Computed values

rhombohedral Co3PtSi4 (#146) by r2SCAN, with independent particles → imaginary part of the film's refractive index at 193 nm 2.69, n_film(193 nm) 2.62, layer thickness d (OD = 3, λ = 193 nm) 38 nm
orthorhombic Cu2TiO4 (#74) by r2SCAN+U with the gap of HSE06, with independent particles → imaginary part of the film's refractive index at 193 nm 0.89, n_film(193 nm) 1.99
tetragonal GaGe2Bi (#122) by r2SCAN+rVV10, with independent particles → imaginary part of the film's refractive index at 193 nm 2.26, n_film(193 nm) 0.84, layer thickness d (OD = 3, λ = 193 nm) 50 nm
orthorhombic WNiB (#62) by r2SCAN, with independent particles → imaginary part of the film's refractive index at 193 nm 2.54, n_film(193 nm) 2.09, layer thickness d (OD = 3, λ = 193 nm) 41 nm